Simulation summary

Rh6CuNiAl4 (No. 139) (-1.5% biaxial strain in the (100) plane) was studied in PET-OMat-S (machine-learned potential), where its energy relative to the unstrained cell equals 7.284 meV/atom and its mean in-plane stress, positive in tension equals -6.027 GPa.
L12 trinickel aluminide (+1.6% biaxial strain in the (001) plane, other dimensions held) was studied in MACE-MPA-0 (machine-learned potential), where its energy relative to the unstrained cell equals 5.792 meV/atom and its mean in-plane stress, positive in tension equals 4.986 GPa.
selenium disulfide (No. 5) (+1.5% uniaxial strain along [010]) was studied in r²SCAN+D3(BJ), where its energy relative to the unstrained cell equals 0.067 meV/atom and its uniaxial stress, positive in tension equals 0.101 GPa.
wurtzite-stannite MgCu2SiS4 (-3.6% biaxial strain in the (010) plane, other dimensions held) was studied in r2SCAN, where its energy relative to the unstrained cell equals 30.64 meV/atom and its mean in-plane stress, positive in tension equals -7.844 GPa.
Within MEAM (force field), Pd4Ni (I4/mmm) (+1% uniaxial strain along [110]) is found to have an energy relative to the unstrained cell of 0.422 meV/atom and a uniaxial stress, positive in tension of 0.977 GPa.
Within PBEsol+D3, CdMg3ZnS2Te3 (No. 8) (-0.8% biaxial strain in the (001) plane) is found to have an energy relative to the unstrained cell of 0.532 meV/atom and a mean in-plane stress, positive in tension of -0.432 GPa.
Sc4PSe3 (Pm-3m) (-1% biaxial strain in the (111) plane) was studied in PET-OMAD-S (machine-learned potential), where its energy relative to the unstrained cell equals 1.408 meV/atom and its mean in-plane stress, positive in tension equals -1.204 GPa.
Sr4ZnIn (No. 123) (-2.4% uniaxial strain along [001]) was studied in SevenNet-0 (machine-learned potential), where its energy relative to the unstrained cell equals 1.636 meV/atom and its uniaxial stress, positive in tension equals -0.553 GPa.